compound & space group & system & theory & nearest-neighbour K–Al distance, charge state +1 [Å] \\
\hline
InAl$_{3}$As$_{4}$ & P$\bar{4}$3m & interstitial potassium atom, atomically ordered alloy & HSE06 hybrid DFT & 2.77 \\